First-principles data

* CsKPdCl4 (Pmmm, No. 47): HSE06 hybrid DFT average volume per atom 34.5 Å^3/atom
* MgBeSi2P4 (I-4, No. 82): vdW-DF3-opt1 average volume per atom 18.8 Å^3/atom
* PdNi2Zn (P4/mmm, No. 123): HSE06 hybrid DFT average volume per atom 13.2 Å^3/atom
* BaIn2Ga2 (I4/mmm), +1.2% biaxial strain in the (110) plane: HSE06 hybrid DFT average volume per atom 26.6 Å^3/atom